InTlF6 (space group R-3, rhombohedral) by DFT-PBEsol -> energy of formation -2.1 eV/atom